Computed values

At the HSE06 hybrid DFT level, substitutional indium paired with an interstitial carbon atom in diamond cubic Si (charge 0, spin 1/2, about Cs symmetry, nucleus: Si with 4 Si at 2.33 to 2.36 Å, 3.41 Å from the atom with the most spin, mean of 2 alike) (remark: sensitive to the k-mesh; the isotropic part lacks core polarization) shows a smallest-magnitude principal value of the ²⁹Si hyperfine tensor of -20.9 MHz, an intermediate-magnitude principal value of the ²⁹Si hyperfine tensor of -21.4 MHz and a largest-magnitude principal value of the ²⁹Si hyperfine tensor of -37.2 MHz.
At the HSE06 hybrid DFT level, silicon on the carbon site paired with a carbon vacancy in 4H-SiC (space group P6_3mc, hexagonal) (4H polytype, charge +1, spin 1/2, on the quasi-cubic site of C and the quasi-cubic site of C, about C1 symmetry, nucleus: Si with 4 Si at 2.16 to 2.21 Å, part of the defect, 3.5 Å from the atom with the most spin) (remark: the isotropic part lacks core polarization) shows a smallest-magnitude principal value of the ²⁹Si hyperfine tensor of 0.69 MHz, an intermediate-magnitude principal value of the ²⁹Si hyperfine tensor of 1.01 MHz and a largest-magnitude principal value of the ²⁹Si hyperfine tensor of -12.1 MHz.